aqueous Si-O scission with HF as the etching species (Si(OH)2F-OSiH3 cluster for SiO2), 3 further explicit waters, etchant at 1 mol/L, associative path
functional: ωB97M-V/SMD//B3LYP-D4
remark: this method missed its lab check
gas-phase electronic part of the Gibbs energy barrier at 25 °C: 16.9 kJ/mol
continuum solvation part of the Gibbs energy barrier at 25 °C: -38.3 kJ/mol
zero-point part of the Gibbs energy barrier at 25 °C: 8.4 kJ/mol
thermal enthalpy part of the Gibbs energy barrier at 25 °C: -2.6 kJ/mol
entropic (-TΔS) part of the Gibbs energy barrier at 25 °C: 56.6 kJ/mol

aqueous oxidation of the Ge-Ge bond of Ge(GeH3)(OH)2-GeH3 (a cluster model of germanium) by peracetic acid with HF, 3 further explicit waters, etchant at 1 mol/L, its parts already together, multistep oxidation
functional: ωB97M-V/SMD//B3LYP-D4
remark: this method missed its lab check; B3LYP-D4 and ωB97M-V disagree, so the saddle may be misplaced; probably too high, as this functional overestimates saddles with a long O-O bond; ωB97M-V's barriers for Ge and SiGe are far above those from measured etch rates
gas-phase electronic part of the Gibbs energy barrier at 25 °C: 6.6 kJ/mol
continuum solvation part of the Gibbs energy barrier at 25 °C: 30.2 kJ/mol
zero-point part of the Gibbs energy barrier at 25 °C: 2.7 kJ/mol
thermal enthalpy part of the Gibbs energy barrier at 25 °C: 0.5 kJ/mol
entropic (-TΔS) part of the Gibbs energy barrier at 25 °C: 55.2 kJ/mol

aqueous cleavage of the Si-O bond of Si(OSiH3)2(OH)-OSiH3 (a cluster model of SiO2) by water (helped by NH4⁺), 3 further explicit waters, etchant at 1 mol/L, associative path
functional: ωB97M-V/SMD//B3LYP-D4
remark: this method missed its lab check
gas-phase electronic part of the Gibbs energy barrier at 25 °C: 61.6 kJ/mol
continuum solvation part of the Gibbs energy barrier at 25 °C: -59.4 kJ/mol
zero-point part of the Gibbs energy barrier at 25 °C: 17.8 kJ/mol
thermal enthalpy part of the Gibbs energy barrier at 25 °C: -8.3 kJ/mol
entropic (-TΔS) part of the Gibbs energy barrier at 25 °C: 76.2 kJ/mol

the aqueous cleavage of the Si-N bond of Si(NHSiH3)3-NH2 (a cluster model of silicon nitride) by H3PO4 with H3O⁺, 3 further explicit waters, etchant at 1 mol/L, its parts already together, associative path
functional: ωB97M-V/SMD//B3LYP-D4
remark: this method missed its lab check; ωB97M-V's Si-N barriers are far below those from measured etch rates
gas-phase electronic part of the Gibbs energy barrier at 25 °C: 25.3 kJ/mol
continuum solvation part of the Gibbs energy barrier at 25 °C: 10.3 kJ/mol
zero-point part of the Gibbs energy barrier at 25 °C: -14.9 kJ/mol
thermal enthalpy part of the Gibbs energy barrier at 25 °C: 3.2 kJ/mol
entropic (-TΔS) part of the Gibbs energy barrier at 25 °C: -7.6 kJ/mol

aqueous Si-Ge scission with NH3 as the etching species (Si(GeH3)(OH)2-GeH3 cluster for SiGe), 3 further explicit waters, etchant at 1 mol/L, associative path
functional: ωB97M-V/SMD//B3LYP-D4
remark: this method missed its lab check; ωB97M-V's barriers for Ge and SiGe are far above those from measured etch rates
gas-phase electronic part of the Gibbs energy barrier at 25 °C: 49.3 kJ/mol
continuum solvation part of the Gibbs energy barrier at 25 °C: -33.7 kJ/mol
zero-point part of the Gibbs energy barrier at 25 °C: 0.2 kJ/mol
thermal enthalpy part of the Gibbs energy barrier at 25 °C: -4.8 kJ/mol
entropic (-TΔS) part of the Gibbs energy barrier at 25 °C: 63.2 kJ/mol

Ge-Ge bond cleavage by F⁻ in the germanium cluster model Ge(GeH3)(OH)2-GeH3 in water, 3 further explicit waters, etchant at 1 mol/L, direct path with no adduct
functional: ωB97M-V/SMD//B3LYP-D4
remark: this method missed its lab check; ωB97M-V's barriers for Ge and SiGe are far above those from measured etch rates
gas-phase electronic part of the Gibbs energy barrier at 25 °C: -55.9 kJ/mol
continuum solvation part of the Gibbs energy barrier at 25 °C: 118.4 kJ/mol
zero-point part of the Gibbs energy barrier at 25 °C: -3.6 kJ/mol
thermal enthalpy part of the Gibbs energy barrier at 25 °C: -3.5 kJ/mol
entropic (-TΔS) part of the Gibbs energy barrier at 25 °C: 62.6 kJ/mol

aqueous Ge-Si oxidation by CH3CO3H (SiGe cluster model: Ge(SiH3)2(OH)-SiH3), 3 further explicit waters, etchant at 1 mol/L, multistep oxidation
functional: ωB97M-V/SMD//B3LYP-D4
remark: this method missed its lab check; the vibrations don't confirm a saddle; ωB97M-V's barriers for Ge and SiGe are far above those from measured etch rates
gas-phase electronic part of the Gibbs energy barrier at 25 °C: 11.4 kJ/mol
continuum solvation part of the Gibbs energy barrier at 25 °C: -2.1 kJ/mol
zero-point part of the Gibbs energy barrier at 25 °C: 4.8 kJ/mol
thermal enthalpy part of the Gibbs energy barrier at 25 °C: -2.1 kJ/mol
entropic (-TΔS) part of the Gibbs energy barrier at 25 °C: 60.2 kJ/mol

splitting of Si(OSiH3)2F-OSiH3 (model cluster for SiO2) at its Si–O bond by the HF2⁻ anion together with the NH4⁺ cation in aqueous medium, 3 further explicit waters, etchant at 1 mol/L, its parts already together, associative path
functional: ωB97M-V/SMD//B3LYP-D4
remark: this method missed its lab check
gas-phase electronic part of the Gibbs energy barrier at 25 °C: -9.0 kJ/mol
continuum solvation part of the Gibbs energy barrier at 25 °C: -12.6 kJ/mol
zero-point part of the Gibbs energy barrier at 25 °C: 13.3 kJ/mol
thermal enthalpy part of the Gibbs energy barrier at 25 °C: -2.9 kJ/mol
entropic (-TΔS) part of the Gibbs energy barrier at 25 °C: 65.0 kJ/mol

F⁻-induced Si–C bond rupture in Si(OH)3-CH2SiH3 (a molecular model of SiC or SiCO) in aqueous media, 2 further explicit waters, etchant at 1 mol/L, associative path
functional: ωB97M-V/SMD//B3LYP-D4
remark: this method missed its lab check
gas-phase electronic part of the Gibbs energy barrier at 25 °C: -65.1 kJ/mol
continuum solvation part of the Gibbs energy barrier at 25 °C: 127.8 kJ/mol
zero-point part of the Gibbs energy barrier at 25 °C: 4.1 kJ/mol
thermal enthalpy part of the Gibbs energy barrier at 25 °C: -1.1 kJ/mol
entropic (-TΔS) part of the Gibbs energy barrier at 25 °C: 51.6 kJ/mol

acidic Sc–N hydrolysis (cluster: Sc(OH)2(H2O)-NHSc(OH)2(H2O), model for: ScN, etchant: aq. H3O⁺), 3 further explicit waters, etchant at 1 mol/L, hydrolysis
functional: ωB97M-V/SMD//B3LYP-D4
remark: this method missed its lab check; the metal has fewer neighbors than in many solids, so may react far more easily than its film; the metal may hold too few waters; ωB97M-V's barriers on metals are below measured ones; forms with a further bridge, which can be much lower, were left out
gas-phase electronic part of the Gibbs energy barrier at 25 °C: 39.0 kJ/mol
continuum solvation part of the Gibbs energy barrier at 25 °C: 12.9 kJ/mol
zero-point part of the Gibbs energy barrier at 25 °C: 3.1 kJ/mol
thermal enthalpy part of the Gibbs energy barrier at 25 °C: -4.9 kJ/mol
entropic (-TΔS) part of the Gibbs energy barrier at 25 °C: 9.9 kJ/mol

In-N bond-breaking step in wet etching of InN (modeled by the In(OH)2(H2O)-NHIn(OH)2(H2O) cluster) by liquid water, 3 further explicit waters, in pure water, hydrolysis
functional: ωB97M-V/SMD//B3LYP-D4
remark: this method missed its lab check; the metal has fewer neighbors than in many solids, so may react far more easily than its film; the metal may hold too few waters; ωB97M-V's barriers on metals are below measured ones; forms with a further bridge, which can be much lower, were left out
gas-phase electronic part of the Gibbs energy barrier at 25 °C: 60.6 kJ/mol
continuum solvation part of the Gibbs energy barrier at 25 °C: 0.4 kJ/mol
zero-point part of the Gibbs energy barrier at 25 °C: -1.2 kJ/mol
thermal enthalpy part of the Gibbs energy barrier at 25 °C: 0.2 kJ/mol
entropic (-TΔS) part of the Gibbs energy barrier at 25 °C: -1.5 kJ/mol

Si–H bond-breaking reaction of silicon with H3PO4 in aqueous media (cluster model: SiH(SiH3)2–H), 3 further explicit waters, etchant at 1 mol/L, direct path with no adduct
functional: ωB97M-V/SMD//B3LYP-D4
remark: this method missed its lab check
gas-phase electronic part of the Gibbs energy barrier at 25 °C: 76.5 kJ/mol
continuum solvation part of the Gibbs energy barrier at 25 °C: -11.3 kJ/mol
zero-point part of the Gibbs energy barrier at 25 °C: -4.8 kJ/mol
thermal enthalpy part of the Gibbs energy barrier at 25 °C: -0.9 kJ/mol
entropic (-TΔS) part of the Gibbs energy barrier at 25 °C: 53.4 kJ/mol

cleavage of the Si–C bond in SiF3-CH3, a molecular model of low-k organosilicate glass, by aqueous HF, 6 further explicit waters, etchant at 1 mol/L, associative path
functional: ωB97M-V/SMD//B3LYP-D4
remark: this method missed its lab check
gas-phase electronic part of the Gibbs energy barrier at 25 °C: 177.2 kJ/mol
continuum solvation part of the Gibbs energy barrier at 25 °C: -102.4 kJ/mol
zero-point part of the Gibbs energy barrier at 25 °C: 6.7 kJ/mol
thermal enthalpy part of the Gibbs energy barrier at 25 °C: -2.8 kJ/mol
entropic (-TΔS) part of the Gibbs energy barrier at 25 °C: 61.4 kJ/mol

the aqueous cleavage of the Si-F bond of SiH2(SiH3)-F (a cluster model of silicon after a halogen's etch) by water, 3 further explicit waters, in pure water, associative path
functional: ωB97M-V/SMD//B3LYP-D4
remark: this method missed its lab check
gas-phase electronic part of the Gibbs energy barrier at 25 °C: 82.6 kJ/mol
continuum solvation part of the Gibbs energy barrier at 25 °C: -63.9 kJ/mol
zero-point part of the Gibbs energy barrier at 25 °C: 5.2 kJ/mol
thermal enthalpy part of the Gibbs energy barrier at 25 °C: -2.5 kJ/mol
entropic (-TΔS) part of the Gibbs energy barrier at 25 °C: 45.1 kJ/mol

aqueous cleavage of the Ge-S bond of Ge(OH)3-SGeH3 (a cluster model of sulfur-passivated germanium) by water, 3 further explicit waters, in pure water, associative path
functional: ωB97M-V/SMD//B3LYP-D4
remark: this method missed its lab check
gas-phase electronic part of the Gibbs energy barrier at 25 °C: 26.4 kJ/mol
continuum solvation part of the Gibbs energy barrier at 25 °C: -0.3 kJ/mol
zero-point part of the Gibbs energy barrier at 25 °C: 12.1 kJ/mol
thermal enthalpy part of the Gibbs energy barrier at 25 °C: -6.6 kJ/mol
entropic (-TΔS) part of the Gibbs energy barrier at 25 °C: 58.7 kJ/mol

H3PO4-mediated hydrolytic scission of the Si–O bond in aqueous Si(OH)3-OGa(OH)2(H2O) (a molecular model of gallium silicate), 3 further explicit waters, etchant at 1 mol/L, associative path
functional: ωB97M-V/SMD//B3LYP-D4
remark: this method missed its lab check; the metal has fewer neighbors than in many solids, so may react far more easily than its film; the metal may hold too few waters; forms with a further bridge, which can be much lower, were left out
gas-phase electronic part of the Gibbs energy barrier at 25 °C: 88.5 kJ/mol
continuum solvation part of the Gibbs energy barrier at 25 °C: -16.2 kJ/mol
zero-point part of the Gibbs energy barrier at 25 °C: -1.0 kJ/mol
thermal enthalpy part of the Gibbs energy barrier at 25 °C: -0.7 kJ/mol
entropic (-TΔS) part of the Gibbs energy barrier at 25 °C: 1.0 kJ/mol

the aqueous cleavage of the Ga-As bond of Ga(OH)2(H2O)-AsH2 (a cluster model of GaAs) by water, 3 further explicit waters, in pure water, hydrolysis
functional: ωB97M-V/SMD//B3LYP-D4
remark: this method missed its lab check; rough, as its top isn't a saddle; the metal has fewer neighbors than in many solids, so may react far more easily than its film; the metal may hold too few waters; ωB97M-V's barriers on metals are below measured ones
gas-phase electronic part of the Gibbs energy barrier at 25 °C: 34.2 kJ/mol
continuum solvation part of the Gibbs energy barrier at 25 °C: 21.7 kJ/mol
zero-point part of the Gibbs energy barrier at 25 °C: -5.0 kJ/mol
thermal enthalpy part of the Gibbs energy barrier at 25 °C: 1.9 kJ/mol
entropic (-TΔS) part of the Gibbs energy barrier at 25 °C: 37.1 kJ/mol

Si-Sn bond breaking by F⁻(aq) in SiGeSn modeled as a SiH3-SnH3 cluster, 3 further explicit waters, etchant at 1 mol/L, associative path
functional: ωB97M-V/SMD//B3LYP-D4
remark: this method missed its lab check
gas-phase electronic part of the Gibbs energy barrier at 25 °C: -69.9 kJ/mol
continuum solvation part of the Gibbs energy barrier at 25 °C: 82.8 kJ/mol
zero-point part of the Gibbs energy barrier at 25 °C: -1.9 kJ/mol
thermal enthalpy part of the Gibbs energy barrier at 25 °C: -2.6 kJ/mol
entropic (-TΔS) part of the Gibbs energy barrier at 25 °C: 53.4 kJ/mol

cleavage of the Si–Si bond in the Si cluster model Si(SiH3)F2-SiH3 by aqueous HF2⁻, 3 further explicit waters, etchant at 1 mol/L, associative path
functional: ωB97M-V/SMD//B3LYP-D4
remark: this method missed its lab check
gas-phase electronic part of the Gibbs energy barrier at 25 °C: 109.2 kJ/mol
continuum solvation part of the Gibbs energy barrier at 25 °C: -61.7 kJ/mol
zero-point part of the Gibbs energy barrier at 25 °C: 2.1 kJ/mol
thermal enthalpy part of the Gibbs energy barrier at 25 °C: -4.7 kJ/mol
entropic (-TΔS) part of the Gibbs energy barrier at 25 °C: 11.4 kJ/mol

the aqueous cleavage of the Si-O bond of Si(CH3)3-OSi(OH)3 (a cluster model of a silylated oxide or low-k film) by NH2O⁻, 3 further explicit waters, etchant at 1 mol/L, associative path
functional: ωB97M-V/SMD//B3LYP-D4
remark: this method missed its lab check
gas-phase electronic part of the Gibbs energy barrier at 25 °C: 113.4 kJ/mol
continuum solvation part of the Gibbs energy barrier at 25 °C: -10.4 kJ/mol
zero-point part of the Gibbs energy barrier at 25 °C: -9.8 kJ/mol
thermal enthalpy part of the Gibbs energy barrier at 25 °C: 2.1 kJ/mol
entropic (-TΔS) part of the Gibbs energy barrier at 25 °C: -4.5 kJ/mol

Si-O bond breaking by F⁻(aq) in SiO2 modeled as a Si(OH)3-OSi(OH)3 cluster, 1 further explicit water, etchant at 1 mol/L, associative path
functional: ωB97M-V/SMD//B3LYP-D4
remark: this method missed its lab check; with so few waters the separated reactants lie too high, so the etchant seems too reactive
gas-phase electronic part of the Gibbs energy barrier at 25 °C: 67.6 kJ/mol
continuum solvation part of the Gibbs energy barrier at 25 °C: -15.1 kJ/mol
zero-point part of the Gibbs energy barrier at 25 °C: -3.0 kJ/mol
thermal enthalpy part of the Gibbs energy barrier at 25 °C: 0.8 kJ/mol
entropic (-TΔS) part of the Gibbs energy barrier at 25 °C: -2.9 kJ/mol

Si-Ge bond-breaking step in wet etching of SiGe (modeled by the Si(GeH3)3-GeH3 cluster) by liquid water, 3 further explicit waters, in pure water, direct path with no adduct
functional: ωB97M-V/SMD//B3LYP-D4
remark: this method missed its lab check; rough, as its top isn't a saddle; ωB97M-V's barriers for Ge and SiGe are far above those from measured etch rates
gas-phase electronic part of the Gibbs energy barrier at 25 °C: 276.7 kJ/mol
continuum solvation part of the Gibbs energy barrier at 25 °C: -179.4 kJ/mol
zero-point part of the Gibbs energy barrier at 25 °C: -3.3 kJ/mol
thermal enthalpy part of the Gibbs energy barrier at 25 °C: 1.7 kJ/mol
entropic (-TΔS) part of the Gibbs energy barrier at 25 °C: 40.8 kJ/mol

the aqueous cleavage of the Si-C bond of Si(OH)3-CH2SiH3 (a cluster model of SiC or SiCO) by water, no further explicit waters, etchant at 1 mol/L, direct path with no adduct
functional: ωB97M-V/SMD//B3LYP-D4
remark: this method missed its lab check
gas-phase electronic part of the Gibbs energy barrier at 25 °C: 153.6 kJ/mol
continuum solvation part of the Gibbs energy barrier at 25 °C: 23.0 kJ/mol
zero-point part of the Gibbs energy barrier at 25 °C: 1.6 kJ/mol
thermal enthalpy part of the Gibbs energy barrier at 25 °C: -4.7 kJ/mol
entropic (-TΔS) part of the Gibbs energy barrier at 25 °C: 32.4 kJ/mol

Zn–O bond scission in Zn(OH)(H2O)2–OSn(OH)3 by the HF2⁻ ion in water (cluster model of In-, Ga-, Zn- or Sn-based oxides like IGZO or ITO), 3 further explicit waters, etchant at 1 mol/L, a path on which the metal first binds the new group
functional: ωB97M-V/SMD//B3LYP-D4
remark: this method missed its lab check; the metal has fewer neighbors than in many solids, so may react far more easily than its film; the metal may hold too few waters; ωB97M-V's barriers on metals are below measured ones; forms with a further bridge, which can be much lower, were left out
gas-phase electronic part of the Gibbs energy barrier at 25 °C: 41.5 kJ/mol
continuum solvation part of the Gibbs energy barrier at 25 °C: -17.8 kJ/mol
zero-point part of the Gibbs energy barrier at 25 °C: 3.3 kJ/mol
thermal enthalpy part of the Gibbs energy barrier at 25 °C: -3.5 kJ/mol
entropic (-TΔS) part of the Gibbs energy barrier at 25 °C: 10.3 kJ/mol